Relaxed structures from a DFT study of these cases:
- Pd in place of one Si atom in the top plane of the Si-terminated NbSi2(10-12) surface
- Pd in place of one Si atom 0.4 Å below the Si-terminated NbSi2(10-12) surface
- Pd in place of one Si atom 1.9 Å below the Si-terminated NbSi2(10-12) surface
- Pd in place of one Si atom 4.1 Å below the Si-terminated NbSi2(10-12) surface

They can include metastable forms, forms that only their symmetry keeps from distorting, and reference structures, such as a clean host or a free molecule. Many lattices were held, and may come from another functional. Learned potentials proposed many of the starting structures, and made any amorphous part.

A slab (24 Nb, 1 Pd and 51 Si atoms), relaxed in rev-vdW-DF2 with the first 24 atoms held:
76
Lattice="9.6135 0 0 0 10.6258 0 0 0 23.9" pbc="T T F"
Si 1.15 6.619 5.537
Si 5.957 6.619 5.537
Si 3.553 10.208 5.5
Si 8.36 10.208 5.5
Si 2.403 2.51 5.987
Si 7.21 2.51 5.987
Si 3.657 5.579 6.362
Si 8.464 5.579 6.362
Nb 1.202 9.098 6.381
Nb 6.008 9.098 6.381
Nb 0 1.47 6.812
Nb 4.807 1.47 6.812
Nb 1.202 4.468 7.243
Nb 6.008 4.468 7.243
Si 3.657 7.987 7.262
Si 8.464 7.987 7.262
Si 2.403 0.43 7.637
Si 7.21 0.43 7.637
Si 3.553 3.358 8.124
Si 8.36 3.358 8.124
Si 1.15 6.947 8.087
Si 5.957 6.947 8.087
Si 0 9.874 8.573
Si 4.807 9.874 8.573
Si 1.254 2.303 8.93
Si 6.06 2.302 8.927
Nb 3.595 5.83 8.972
Nb 8.401 5.831 8.978
Nb 2.39 8.822 9.417
Nb 7.197 8.824 9.413
Nb 3.602 1.2 9.834
Nb 8.406 1.2 9.833
Si 1.245 4.713 9.825
Si 6.049 4.709 9.825
Si 4.795 7.801 10.218
Si 9.602 7.797 10.22
Si 1.137 0.091 10.727
Si 5.942 0.09 10.727
Si 3.558 3.689 10.694
Si 8.365 3.692 10.696
Si 2.389 6.619 11.148
Si 7.189 6.618 11.158
Nb 1.2 2.582 11.55
Nb 6.013 2.578 11.549
Si 3.651 9.696 11.566
Si 8.454 9.691 11.564
Nb 0.005 5.613 11.965
Nb 4.811 5.6 11.979
Si 3.661 1.482 12.435
Si 8.469 1.481 12.434
Nb 1.176 8.562 12.42
Nb 5.99 8.575 12.412
Si 2.385 4.561 12.794
Si 7.207 4.562 12.794
Si 1.174 0.392 13.341
Si 8.323 7.445 13.298
Si 3.542 7.466 13.266
Si 5.967 0.397 13.373
Si 4.787 3.349 13.733
Si 0.001 3.351 13.777
Nb 8.38 9.923 14.142
Nb 3.563 9.934 14.152
Si 5.997 6.405 14.284
Si 1.198 6.475 14.302
Nb 7.202 2.346 14.507
Nb 2.394 2.351 14.497
Nb 3.612 5.297 14.925
Nb 8.382 5.276 14.943
Si 6.01 8.929 15.025
Si 1.212 8.966 15.062
Si 0.017 1.348 15.3
Si 4.865 1.401 15.362
Si 1.174 4.398 15.693
Si 3.813 7.748 15.663
Si 8.803 7.719 15.699
Pd 5.967 4.282 15.96

A slab (24 Nb, 1 Pd and 51 Si atoms), relaxed in rev-vdW-DF2 with the first 24 atoms held:
76
Lattice="9.6135 0 0 0 10.6258 0 0 0 23.9" pbc="T T F"
Si 1.15 6.619 5.537
Si 5.957 6.619 5.537
Si 3.553 10.208 5.5
Si 8.36 10.208 5.5
Si 2.403 2.51 5.987
Si 7.21 2.51 5.987
Si 3.657 5.579 6.362
Si 8.464 5.579 6.362
Nb 1.202 9.098 6.381
Nb 6.008 9.098 6.381
Nb 0 1.47 6.812
Nb 4.807 1.47 6.812
Nb 1.202 4.468 7.243
Nb 6.008 4.468 7.243
Si 3.657 7.987 7.262
Si 8.464 7.987 7.262
Si 2.403 0.43 7.637
Si 7.21 0.43 7.637
Si 3.553 3.358 8.124
Si 8.36 3.358 8.124
Si 1.15 6.947 8.087
Si 5.957 6.947 8.087
Si 0 9.874 8.573
Si 4.807 9.874 8.573
Si 1.253 2.305 8.93
Si 6.063 2.306 8.919
Nb 3.594 5.833 8.971
Nb 8.399 5.836 8.981
Nb 2.392 8.821 9.415
Nb 7.199 8.822 9.416
Nb 3.604 1.2 9.841
Nb 8.41 1.204 9.832
Si 1.238 4.721 9.825
Si 6.054 4.713 9.824
Si 4.804 7.8 10.232
Si 9.604 7.797 10.219
Si 1.139 0.089 10.727
Si 5.945 0.09 10.709
Si 3.541 3.688 10.681
Si 8.363 3.693 10.698
Si 2.381 6.622 11.148
Si 7.18 6.628 11.162
Nb 6.022 2.579 11.542
Nb 1.204 2.585 11.555
Si 3.65 9.684 11.563
Si 8.459 9.691 11.564
Nb 4.801 5.599 11.952
Nb 9.605 5.612 11.969
Si 3.646 1.476 12.449
Si 8.489 1.475 12.431
Nb 1.176 8.562 12.416
Nb 5.991 8.581 12.452
Si 7.205 4.546 12.832
Si 2.377 4.568 12.794
Si 5.987 0.436 13.267
Si 3.536 7.454 13.287
Si 8.314 7.461 13.292
Si 1.165 0.407 13.359
Si 4.746 3.447 13.579
Si 0.01 3.331 13.801
Nb 3.555 9.939 14.133
Nb 8.384 9.948 14.144
Si 6.006 6.383 14.25
Si 1.188 6.464 14.302
Nb 7.241 2.304 14.509
Nb 2.43 2.356 14.534
Nb 3.588 5.323 14.933
Nb 8.43 5.319 14.941
Si 1.238 8.98 15.059
Si 5.977 9.117 15.099
Si 0.048 1.364 15.335
Si 5.074 0.925 15.475
Si 1.165 4.395 15.718
Si 4.01 7.738 15.67
Si 8.815 7.748 15.673
Pd 5.099 3.25 15.912

A slab (24 Nb, 1 Pd and 51 Si atoms), relaxed in rev-vdW-DF2 with the first 24 atoms held:
76
Lattice="9.6135 0 0 0 10.6258 0 0 0 23.9" pbc="T T F"
Si 1.15 6.619 5.537
Si 5.957 6.619 5.537
Si 3.553 10.208 5.5
Si 8.36 10.208 5.5
Si 2.403 2.51 5.987
Si 7.21 2.51 5.987
Si 3.657 5.579 6.362
Si 8.464 5.579 6.362
Nb 1.202 9.098 6.381
Nb 6.008 9.098 6.381
Nb 0 1.47 6.812
Nb 4.807 1.47 6.812
Nb 1.202 4.468 7.243
Nb 6.008 4.468 7.243
Si 3.657 7.987 7.262
Si 8.464 7.987 7.262
Si 2.403 0.43 7.637
Si 7.21 0.43 7.637
Si 3.553 3.358 8.124
Si 8.36 3.358 8.124
Si 1.15 6.947 8.087
Si 5.957 6.947 8.087
Si 0 9.874 8.573
Si 4.807 9.874 8.573
Si 1.253 2.301 8.931
Si 6.061 2.305 8.922
Nb 3.592 5.834 8.973
Nb 8.403 5.835 8.976
Nb 2.394 8.82 9.416
Nb 7.202 8.821 9.416
Nb 3.603 1.199 9.834
Nb 8.41 1.202 9.832
Si 1.242 4.716 9.829
Si 6.059 4.715 9.818
Si 4.799 7.801 10.233
Si 9.608 7.796 10.225
Si 1.141 0.088 10.733
Si 5.946 0.096 10.706
Si 3.543 3.681 10.683
Si 8.365 3.696 10.694
Si 2.394 6.613 11.167
Si 7.193 6.625 11.155
Nb 6.002 2.591 11.538
Nb 1.198 2.58 11.554
Si 3.649 9.698 11.562
Si 8.46 9.695 11.564
Nb 0 5.602 11.992
Nb 4.8 5.578 11.953
Si 3.658 1.509 12.44
Si 8.477 1.492 12.436
Nb 1.179 8.562 12.431
Nb 5.997 8.581 12.434
Si 7.215 4.505 12.839
Si 2.405 4.557 12.807
Si 5.961 0.446 13.25
Si 3.563 7.458 13.279
Si 8.33 7.473 13.283
Si 1.159 0.4 13.368
Si 0.023 3.34 13.794
Si 4.823 3.361 13.77
Si 6.093 6.332 14.066
Nb 3.545 9.945 14.137
Nb 8.38 9.956 14.148
Si 1.236 6.438 14.316
Nb 2.415 2.335 14.519
Nb 7.203 2.294 14.512
Nb 3.609 5.297 14.944
Nb 8.473 5.322 14.924
Si 1.155 8.881 15.056
Si 5.936 9.219 15.076
Si 0.034 1.394 15.337
Si 4.949 1.212 15.358
Si 1.196 4.365 15.735
Si 3.672 7.781 15.701
Si 8.445 7.783 15.693
Pd 6.002 7.092 16.26

A slab (24 Nb, 1 Pd and 51 Si atoms), relaxed in rev-vdW-DF2 with the first 24 atoms held:
76
Lattice="9.6135 0 0 0 10.6258 0 0 0 23.9" pbc="T T F"
Si 1.15 6.619 5.537
Si 5.957 6.619 5.537
Si 3.553 10.208 5.5
Si 8.36 10.208 5.5
Si 2.403 2.51 5.987
Si 7.21 2.51 5.987
Si 3.657 5.579 6.362
Si 8.464 5.579 6.362
Nb 1.202 9.098 6.381
Nb 6.008 9.098 6.381
Nb 0 1.47 6.812
Nb 4.807 1.47 6.812
Nb 1.202 4.468 7.243
Nb 6.008 4.468 7.243
Si 3.657 7.987 7.262
Si 8.464 7.987 7.262
Si 2.403 0.43 7.637
Si 7.21 0.43 7.637
Si 3.553 3.358 8.124
Si 8.36 3.358 8.124
Si 1.15 6.947 8.087
Si 5.957 6.947 8.087
Si 0 9.874 8.573
Si 4.807 9.874 8.573
Si 1.25 2.305 8.932
Si 6.062 2.306 8.927
Nb 3.593 5.835 8.978
Nb 8.4 5.836 8.975
Nb 2.394 8.818 9.416
Nb 7.196 8.824 9.411
Nb 3.599 1.2 9.828
Nb 8.414 1.204 9.837
Si 1.246 4.716 9.824
Si 6.049 4.719 9.829
Si 0 7.795 10.239
Si 4.796 7.799 10.226
Si 1.151 0.088 10.715
Si 5.936 0.095 10.717
Si 3.555 3.694 10.695
Si 8.359 3.695 10.694
Si 2.379 6.634 11.155
Si 7.187 6.622 11.153
Nb 6.007 2.586 11.548
Si 8.456 9.681 11.536
Nb 1.202 2.588 11.564
Si 3.646 9.694 11.561
Nb 0.002 5.6 11.964
Nb 4.808 5.609 11.978
Si 3.672 1.484 12.428
Si 8.451 1.476 12.435
Nb 5.998 8.581 12.417
Nb 1.176 8.582 12.457
Si 7.198 4.55 12.805
Si 2.387 4.562 12.798
Si 1.13 0.438 13.28
Si 5.956 0.416 13.309
Si 8.334 7.449 13.276
Si 3.51 7.469 13.297
Si 4.803 3.333 13.79
Si 9.601 3.308 13.81
Nb 8.337 9.935 14.078
Nb 3.554 9.953 14.141
Si 1.202 6.431 14.26
Si 5.993 6.482 14.297
Nb 2.421 2.342 14.479
Nb 7.199 2.337 14.509
Nb 3.615 5.304 14.932
Nb 8.425 5.299 14.947
Si 6.044 9.026 15.065
Si 1.166 9.404 15.168
Si 4.88 1.333 15.319
Pd 0.128 1.149 15.568
Si 8.946 7.772 15.603
Si 1.197 4.374 15.692
Si 5.995 4.403 15.681
Si 4.006 7.746 15.668

A slab (24 Nb, 1 Pd and 51 Si atoms), relaxed in rev-vdW-DF2 with the first 24 atoms held:
76
Lattice="9.6135 0 0 0 10.6258 0 0 0 23.9" pbc="T T F"
Si 1.15 6.619 5.537
Si 5.957 6.619 5.537
Si 3.553 10.208 5.5
Si 8.36 10.208 5.5
Si 2.403 2.51 5.987
Si 7.21 2.51 5.987
Si 3.657 5.579 6.362
Si 8.464 5.579 6.362
Nb 1.202 9.098 6.381
Nb 6.008 9.098 6.381
Nb 0 1.47 6.812
Nb 4.807 1.47 6.812
Nb 1.202 4.468 7.243
Nb 6.008 4.468 7.243
Si 3.657 7.987 7.262
Si 8.464 7.987 7.262
Si 2.403 0.43 7.637
Si 7.21 0.43 7.637
Si 3.553 3.358 8.124
Si 8.36 3.358 8.124
Si 1.15 6.947 8.087
Si 5.957 6.947 8.087
Si 0 9.874 8.573
Si 4.807 9.874 8.573
Si 1.25 2.306 8.934
Si 6.054 2.301 8.916
Nb 3.589 5.834 8.973
Nb 8.405 5.832 8.98
Nb 2.387 8.828 9.409
Nb 7.196 8.821 9.413
Nb 3.607 1.203 9.837
Nb 8.404 1.199 9.832
Si 1.246 4.719 9.832
Si 6.046 4.709 9.833
Si 4.787 7.798 10.219
Si 9.601 7.797 10.22
Si 1.138 0.099 10.723
Si 5.938 0.079 10.72
Si 3.575 3.692 10.702
Si 8.353 3.695 10.705
Si 2.384 6.624 11.164
Si 7.196 6.606 11.167
Nb 6.04 2.538 11.491
Nb 1.189 2.597 11.551
Si 3.643 9.708 11.565
Si 8.46 9.699 11.555
Nb 0.007 5.607 11.98
Nb 4.801 5.645 11.975
Si 3.649 1.51 12.432
Si 8.475 1.488 12.44
Nb 1.171 8.572 12.41
Nb 5.984 8.566 12.41
Si 2.448 4.535 12.839
Si 7.131 4.535 12.837
Si 1.186 0.409 13.342
Si 6.037 0.387 13.317
Si 3.515 7.467 13.313
Si 8.333 7.461 13.282
Si -0.001 3.352 13.793
Pd 4.853 3.41 13.794
Nb 3.567 9.95 14.129
Nb 8.396 9.937 14.137
Si 1.169 6.502 14.323
Si 5.962 6.502 14.323
Nb 2.398 2.378 14.514
Nb 7.258 2.342 14.553
Nb 8.395 5.308 14.949
Si 1.205 8.978 15.039
Si 6.026 8.967 15.037
Nb 3.552 5.406 15.057
Si 4.912 1.311 15.226
Si 0.054 1.359 15.302
Si 1.155 4.426 15.699
Si 8.732 7.742 15.682
Si 3.865 7.835 15.72
Si 5.937 4.514 15.759

A slab (24 Nb, 1 Pd and 51 Si atoms), relaxed in rev-vdW-DF2 with the first 24 atoms held:
76
Lattice="9.6135 0 0 0 10.6258 0 0 0 23.9" pbc="T T F"
Si 1.15 6.619 5.537
Si 5.957 6.619 5.537
Si 3.553 10.208 5.5
Si 8.36 10.208 5.5
Si 2.403 2.51 5.987
Si 7.21 2.51 5.987
Si 3.657 5.579 6.362
Si 8.464 5.579 6.362
Nb 1.202 9.098 6.381
Nb 6.008 9.098 6.381
Nb 0 1.47 6.812
Nb 4.807 1.47 6.812
Nb 1.202 4.468 7.243
Nb 6.008 4.468 7.243
Si 3.657 7.987 7.262
Si 8.464 7.987 7.262
Si 2.403 0.43 7.637
Si 7.21 0.43 7.637
Si 3.553 3.358 8.124
Si 8.36 3.358 8.124
Si 1.15 6.947 8.087
Si 5.957 6.947 8.087
Si 0 9.874 8.573
Si 4.807 9.874 8.573
Si 1.26 2.301 8.932
Si 6.056 2.303 8.936
Nb 3.591 5.83 8.97
Nb 8.404 5.839 8.976
Nb 7.172 8.807 9.347
Nb 2.389 8.836 9.411
Nb 3.606 1.201 9.832
Nb 8.41 1.229 9.81
Si 1.236 4.719 9.826
Si 6.059 4.718 9.83
Si 4.792 7.798 10.216
Si 9.577 7.839 10.245
Si 1.072 0.074 10.742
Si 3.556 3.695 10.691
Si 8.362 3.693 10.694
Si 6.029 0.066 10.766
Si 2.381 6.612 11.145
Si 7.182 6.65 11.143
Nb 1.215 2.582 11.547
Nb 6.006 2.588 11.548
Si 3.651 9.699 11.553
Pd 8.417 9.695 11.671
Nb 4.803 5.6 11.984
Nb 9.61 5.601 11.984
Si 3.657 1.475 12.43
Si 8.442 1.454 12.445
Nb 1.241 8.544 12.435
Nb 5.913 8.534 12.454
Si 2.387 4.557 12.795
Si 7.192 4.56 12.793
Si 8.344 7.564 13.185
Si 1.174 0.382 13.343
Si 3.507 7.431 13.303
Si 6.023 0.372 13.352
Si 4.804 3.345 13.782
Si 9.6 3.338 13.755
Nb 3.555 9.913 14.13
Si 1.17 6.472 14.31
Si 5.985 6.478 14.325
Nb 8.364 9.971 14.379
Nb 2.406 2.36 14.496
Nb 7.201 2.372 14.513
Nb 3.593 5.296 14.95
Nb 8.401 5.286 14.932
Si 1.193 8.938 15.057
Si 5.966 8.957 15.091
Si 4.856 1.316 15.272
Si 0.072 1.371 15.299
Si 8.577 7.708 15.621
Si 1.163 4.376 15.676
Si 5.962 4.394 15.696
Si 3.883 7.742 15.703
